Computed values

TiSi (space group Cmmm, orthorhombic) by DFT (PBE) (remark: without LO-TO splitting) → highest-frequency Γ mode without LO–TO splitting 353 cm-1